Formula  Space group  Case  Method  Remark  Result
ZrTiSe₂Te₂  -  nanosheet  AM05  -  workfunction 5.07 eV
Gd3GaO  C222  Al substituting for Ga, 1 in 6  GGA-PBEsol  -  lattice parameter along the a axis 6.648 Å; cell parameter along the b axis 6.652 Å; lattice parameter c 4.701 Å; average distance from the dopant site to its 12 nearest neighbors 3.330 Å; relative change in mean atomic volume 0.312 %
trigonal Mo₄S₂SeTe₅  P3m1  S-site As (site 2 of 2), site fraction 1/6  LDA  doubtful: it includes the strain energy of another functional's geometry  substitutional energy 1.38 eV
(010)-oriented monoclinic Rb₂BaSn₂Se₄ surface  C2/m  8.5 Å thick layer  HSE  -  IP 4.17 eV
tetragonal Ti₃MoCo₂  P4/mmm  -  MACE-MPA-0 (machine-learned potential)  -  bulk modulus B0 165 GPa
monoclinic LaNi₈P₂  C2/m  -  rMS-RPBEl  -  density of electronic states g(E) within roughly 0.4 eV on either side of the Fermi level 0.760 states/eV per atom
monoclinic La₂Si₂O₇  C2/m  -  HSE  -  formation enthalpy -3.31 eV/atom
hexagonal YRh₃Sn₂  P6mm  neutral Rh-site vacancy, 36-atom simulation cell, with respect to the elemental phases  GGA-PBEsol  -  E_f 1.54 eV
cubic WZn₆  Fm-3m  W-site Cr, site fraction 1/4  LDA  doubtful: it includes the strain energy of another functional's geometry  substitutional energy 0.13 eV
(010)-oriented monoclinic Cd₄ZnS₃Se₂ surface  Cm  6.2 Å thick layer  BEEF-vdW  -  IP 6.04 eV
(11-20)-oriented rhombohedral Cu₇Al surface  R-3m  6.4 Å thick layer  GGA-PBEsol  -  workfunction 4.43 eV
trigonal Hf₅Si₃  P-31m  Hf-site La (15-fold site), site fraction 1/30  HSE  doubtful: it includes the strain energy of another functional's geometry  substitutional energy 1.45 eV
L10 NiPt  P4/mmm  Ni-site Cr, site fraction 1/16  GGA-PBEsol  -  density of electronic states g(E) within roughly 0.4 eV on either side of the Fermi level 1.510 states/eV per atom; DOS spin polarization near EF -22.71 %; total spin magnetic moment of the cell 14.18 μB; largest local spin magnetic moment μ_spin 1.521 μB
(001)-oriented tetragonal Ti₈Zn surface  I4/mmm  3.9 Å thick layer  HSE  doubtful: it includes the strain energy of another functional's geometry  surface energy 1.62 J/m²
Hg3Zn2Te5  C2  -  SevenNet-l3i5 (machine-learned potential)  without LO-TO splitting  highest-frequency Γ mode without LO–TO splitting 164 cm^-1
Mg14MnBi  P-6m2  neutral Mn-on-Mg antisite (next to 10 Mg and 2 Mn), 32-atom cell  r²SCAN  -  density of electronic states g(E) within roughly 0.4 eV on either side of the Fermi level 0.442 states/eV per atom; DOS spin polarization near EF -17.17 %; largest local spin magnetic moment μ_spin 4.362 μB
tetragonal Cu₂Bi₂O₂SSe  P4mm  -  MACE-MPA-0+D3(BJ) (machine-learned potential)  -  c44 32.21 GPa; VRH Poisson's ratio 0.335
monoclinic K₂CaSnO₄  P2/m  neutral K-site vacancy (site 2 of 2), 32-atom supercell  r²SCAN+D3(BJ)-ATM  -  computed maximum bandgap in the neighbourhood of the Fermi energy 2.781 eV; computed HOMO-LUMO energy gap ΔEHL 0.000 eV
(110)-oriented cubic TaIrGe surface  F-43m  12.6 Å thick layer  PET-MAD-S 1.6 (machine-learned potential)  -  surface energy 2.38 J/m²
tetragonal DyTi₂Ga₄  I4/mmm  neutral Ti-site vacancy, 28-atom supercell  GGA-PBEsol  -  density of electronic states g(E) within roughly 0.4 eV on either side of the Fermi level 1.458 states/eV per atom; DOS spin polarization near EF -42.75 %; largest local spin magnetic moment μ_spin 4.739 μB
trigonal NbS  P3m1  Nb-site Cu, site fraction 1/18  r²SCAN  -  lattice parameter along the a axis 3.299 Å; lattice parameter c 3.318 Å; average distance from the dopant site to its 6 nearest neighbors 2.532 Å; relative change in mean atomic volume 0.070 %
(010)-oriented orthorhombic Ta₃W₂Mo₃ surface  Immm  11.2 Å thick layer  HSE  -  computed energy band gap 0.00 eV
Eu2CoS2Te2O14  P-1  Cl substituting for O (site 7 of 7), 1 in 28  r²SCAN  -  substitutional energy 2.25 eV
ε-Co₃N  -  N-site Br, site fraction 1/6  GGA-PBEsol  -  density of electronic states g(E) within roughly 0.4 eV on either side of the Fermi level 1.282 states/eV per atom; DOS spin polarization near EF -47.29 %; total spin magnetic moment of the cell 16.94 μB; largest local spin magnetic moment μ_spin 1.045 μB
orthorhombic Au₂AgIn₂  Pmmn  neutral In-site vacancy (10-fold site), 30-atom supercell  GGA-PBEsol  -  density of electronic states g(E) within roughly 0.4 eV on either side of the Fermi level 0.337 states/eV per atom
trigonal Ba₃RuCu₂O₉  P-3m1  -  HSE  -  density of electronic states g(E) within roughly 0.4 eV on either side of the Fermi level 0.238 states/eV per atom; DOS spin polarization near EF 63.62 %; largest local spin magnetic moment μ_spin 1.044 μB
(010)-oriented monoclinic Ga₂V₂O₇ surface  C2/m  4.3 Å thick layer  r²SCAN  -  largest local spin magnetic moment μ_spin 0.828 μB
(100)-oriented tetragonal Ta₈Zn surface  I4/mmm  9.6 Å thick layer  PET-OMat-S (machine-learned potential)  -  surface energy 2.71 J/m²
Zr4BTe4  C2/m  -  HSE  -  computed energy band gap 0.00 eV
TiMoN  I41md  -  MACE-MPA-0 (machine-learned potential)  -  lowest q = 0 optical phonon frequency ν_opt (minus sign if imaginary) 125.7 cm^-1
β-Ti₃Au  Pm-3n  Au-site W, 12.5% W substitution  r²SCAN  -  lattice parameter along the a axis 5.088 Å; average distance from the dopant site to its 12 nearest neighbors 2.811 Å; relative change in mean atomic volume 0.225 %
monoclinic Zr₂Ti₃Ni₂  C2/m  Ni-site Au, site fraction 1/8  PET-OMat-S (machine-learned potential)  -  substitutional energy 0.11 eV